Calculated properties

At the ωB97M-V//ωB97X-D3(BJ) level, TaCl4(NiPr2)⁻(g) → TaCl4(g) + NiPr2⁻(g) (remark: not checked against measurements) shows a dissociation energy at 0 K of 4.53 eV.